Calculated properties

With r2SCAN, we obtain for Nb3Ge2 in No. 127 a formation energy per atom of -0.49 eV atom⁻¹. With r2SCAN+rVV10, we obtain for Cd(C6H4N5)2·2H2O in P21/c a formation energy per atom of -0.10 eV atom⁻¹. With r2SCAN, we obtain for AlNi12V3 in No. 187 a formation energy per atom of -0.27 eV atom⁻¹. Calculations on Ag16Cu8RhP7Se32 in P1 with r2SCAN yield a formation energy per atom of -0.17 eV atom⁻¹. Calculations on Th5AsSe4 in No. 71 with r2SCAN yield a formation energy per atom of -1.71 eV atom⁻¹. Calculations on Pd2CaAs2 in No. 139 with r2SCAN yield a formation energy per atom of -0.80 eV atom⁻¹. Calculations on Ta3C2 in R-3m (no spin) with r2SCAN yield a formation energy per atom of -0.71 eV atom⁻¹. Calculations on SrAl2Te4 in I422 with r2SCAN+rVV10 yield a formation energy per atom of -0.99 eV atom⁻¹.